Sc4Al3InO12 (#2) by PBEsol (remark: doubtful: the cell and its end members may not have kept one structure) => ΔH_mix relative to ScAlO3 (Pnma) and ScInO3 (Pnma) 27.79 meV per atom